Task: estimate the PBE result for Y2GeSiO7 (space group Cm) (+0.75% biaxial strain in the (010) plane).
Answer: conduction-band effective mass 0.48 m_0